DFT results

gallium aluminum arsenide (Ga₂AlAs₃) in No. 44, (1 0 0) surface plane, 6.1 Å thick | PBE | calculated band gap: 0.36 eV
Al2CTe in R3m, neutral Al-on-Te antisite, 64-atom cell | HSE06 (remark: doubtful) | net spin moment of the cell: 1 μB
ZrSiC2 in R3m | HSE06 | calculated band gap: 1.71 eV
ordered Ga₀.₃₇₅Al₀.₆₂₅As in No. 156, Sn-on-Ga substitution (site 2 of 3), 1 of 9 replaced | MACE-MPA-0 (machine-learned potential) | substitution energy: 0.78 eV
aluminum antimonide (AlSb), (1 1 0) surface plane, 13.1 Å thick | LDA (remark: doubtful: it includes the strain energy of another functional's geometry) | surface energy: 0.71 J/m²
scandium gallium oxide (ScGaO₃) in No. 62, (0 0 1) surface plane, 5.0 Å thick | LDA (remark: doubtful: it includes the strain energy of another functional's geometry) | surface energy: 1.73 J/m²
ordered Sr₀.₂₅Ca₀.₇₅F₂ in No. 221, O-on-F substitution, 12.5% O-doped | r2SCAN | net spin moment of the cell: 1 μB
Pt, neutral monovacancy, 27 atoms/cell | PBEsol | density of states within about 0.4 eV of the Fermi level: 1.445 states/eV per atom
ordered Cd₀.₅Mg₀.₂₅Zn₀.₂₅Cl₂, two-dimensional crystal | HSE06@PBE | electron affinity: 3.51 eV
InGaSeTe in P3m1, sheet, 2 layers | HSE06@PBE | ionization energy: 5.35 eV
Li2ZnSi3 in P3m1, (11-20) surface, 8.1 Å film | PBE | surface energy: 0.76 J/m²
(1 0 0)-oriented ordered ZnS₀.₄Se₀.₄Te₀.₂ surface in No. 119, 6.1 Å thick | SevenNet-l3i5+D3(BJ) (machine-learned potential) | surface energy: 0.60 J/m²
(1 0 0)-oriented Ca₄AsSbO surface in No. 107, 11.4 Å thick | PBE | work function: 3.07 eV
Fe2As in P4/nmm, Ni substituting for Fe (12-fold site), 1 in 16 | SevenNet-0 (machine-learned potential) | substitution energy: -0.12 eV
tantalum tungsten molybdenum sulfide (TaWMo₂S₈) in No. 25, Cl-on-S substitution (next to 1 Mo and 2 W), 1 of 16 replaced | GFN1-xTB (tight binding) | density of states within about 0.4 eV of the Fermi level: 0.366 states/eV per atom
(0 0 1)-oriented Cd surface in No. 139, 10.1 Å thick | r2SCAN | mean distance to the nearest neighbour: 2.985 Å | distance between the film's outermost nuclei: 8.840 Å | shortest distance between two atoms: 2.910 Å
ordered AgBr₀.₇₅Cl₀.₂₅ in No. 221 | PBE | lattice constant a: 5.785 Å
ordered YSc₀.₅In₀.₅N₂ in No. 139 | PBE0 | calculated band gap: 2.03 eV
SnPtS₂Se₂ in No. 6 | PBE+D3(BJ) | formation energy: -0.44 eV per atom
Si5C3SnGe in Cm | GFN1-xTB (tight binding) | bulk modulus: 112 GPa
molybdenum tantalum sulfide (MoTaS₄) in No. 187, neutral interstitial H, vs. pure elements, 24 atoms/cell | PBE+rVV10L (remark: doubtful: it includes the strain energy of another functional's geometry) | formation energy: -0.41 eV
(112̄0)-oriented B₂NP surface in No. 156, 5.8 Å thick | PBEsol | calculated band gap: 0.82 eV
Ru, (101̄0)-oriented film, ~12 Å thick, outermost Ru replaced by Cu | r2SCAN | work function: 5.02 eV
Si₂CGe in No. 25, neutral Si vacancy defect (next to 4 Ge), vs. pure elements, 32 atoms/cell | PET-OMat-S (machine-learned potential) | formation energy: 0.29 eV